Simulation summary

Compound	Case	Method	Remark	d_min(Ni–Al), adsorbate Ni to surface Al [angstrom]	Minimum Ni-Ni bond length between adsorbate and surface [angstrom]	d_min(C–Ni), adsorbate C to surface Ni [angstrom]	d_min(C–Al), adsorbate C to surface Al [angstrom]	Longest Ni–C bond in the adsorbed species [angstrom]	Maximum C-C bond length within the adsorbate [angstrom]
Ni(cyclo[CCHCHCHCH])(CH2CHCH2) adsorbed on Al/Ni-terminated NiAl(110) precovered with 3.2 I per nm²	surface cell area 0.94 nm²	rev-vdW-DF2	the layer rearranges into a higher form than its reference, and a lower one may exist	2.51	2.53	2.03	2.12	2.12	1.48